Calculated properties

[r2SCAN] hexagonal MoTc₂PH₂ [P6̄m2, #187]: volumetric mass density = 8.94 g cm⁻³, ΔE vs. competing phases = 22 meV atom⁻¹, cohesive energy (E_coh) = 4.63 eV/atom, DOS(EF) = 0.39 per eV per atom
[r2SCAN] cubic MgAg₆Sn [Fm3̄m, #225]: volumetric mass density = 9.05 g cm⁻³, ΔE vs. competing phases = 44 meV atom⁻¹, cohesive energy (E_coh) = 2.79 eV/atom, DOS(EF) = 0.31 per eV per atom
[r2SCAN] rhombohedral CaUO₄: volumetric mass density = 7.44 g cm⁻³, ΔE vs. competing phases = -122 meV atom⁻¹, cohesive energy (E_coh) = 6.63 eV/atom [experiment: density = 7.45 g/cm³]
[r2SCAN+rVV10] monoclinic WPoOCl₆ [C2, #5]: volumetric mass density = 4.41 g cm⁻³, ΔE vs. competing phases = 47 meV atom⁻¹, cohesive energy (E_coh) = 3.57 eV/atom